DFT results

Compound; Space group; System; Functional; Result
(100) D022 zirconium trialuminide surface; -; film thickness 5.9 Å; GGA-PBE; "mean distance to the nearest neighbour 2.779 Å; distance between the film's outermost nuclei 4.095 Å; shortest distance between two atoms 2.753 Å"
(001) CdSbS2Cl surface; Pnma, no. 62; film thickness 19.2 Å; DFT-LDA; surface energy 0.48 J/m2